compound; space group; case; functional; neptunium isomer shift referenced to NpAl2 [mm/s]
Cs2Na2NpTe4; C2/m, #12; recoil-free γ-ray resonance absorption by neptunium-237; r2SCAN+rVV10; 6